Computed values

thermal ALD of Cu on Cu(111) from Cu(P(CH3)3)(acac), then (CH3)2NNH2, doses: 10 Pa for 2 s then 100 Pa for 10 s, with 5 s purges, acac: acetylacetonate | a mean-field microkinetic model on RPBE//rev-vdW-DF2 (worse than guessing on published processes) (remark: this model missed its lab check; the model has no sink for the precursor's carbon, so any that stays limits growth; saturation is unsure, as dense layers rebuild the surface; no growth of Cu; that may be false, as this functional puts deposition too far uphill) | net Cu growth per cycle (100 °C): 0.00 atoms/nm² | net Cu growth per cycle (200 °C): 0.00 atoms/nm² | net Cu growth per cycle (300 °C): 0.00 atoms/nm² | net Cu growth per cycle (400 °C): 0.00 atoms/nm²